Computed values

La2Ba2NaAsS4 (#12), carriers: holes by HSE06 with spin-orbit coupling where it matters, at 300 K => valence-band DOS effective mass md* from HSE06 1.93 m_e
Fe4PbSr6O10Br4Cl2 (#115), carriers: holes by HSE06 with spin-orbit coupling where it matters, at 300 K (remark: without spin-orbit coupling) => valence-band DOS effective mass md* from HSE06 0.77 m_e
Ge31Si (P3m1), carriers: holes by HSE06 with spin-orbit coupling where it matters, at 300 K => valence-band DOS effective mass md* from HSE06 0.43 m_e
chalcopyrite-type ZnSiP2 by hybrid DFT (HSE06) => valence-band DOS effective mass md* from HSE06 0.51 m_e, HSE06 electron DOS mass 0.44 m_e, valence band complexity factor Nv*K* from HSE06 1.1, minimum effective mass of holes over all directions at the HSE06 level 0.43 m_e, mh* in the heaviest direction (HSE06) 0.50 m_e, min[E_VB1(k) − E_VB2(k)] for the top two valence bands near the VBM (HSE06) 0.08 eV